First-principles data

BaNiS2 [P4/nmm], -1% uniaxial strain along [110] by vdW-DF2 → calculated bandgap 0.0 eV
Zn4SnSiO8 [F-43m] by HSE06@PBE → calculated bandgap 3.2 eV
alpha-GeSe [Pnma] by GW (G0W0 from PBEsol) → calculated bandgap 0.9 eV [experiment: band gap = 1.16 eV (orthorhombic)]
NaLiNi2O4 [C2/m] by GGA-PBE → calculated bandgap 0.0 eV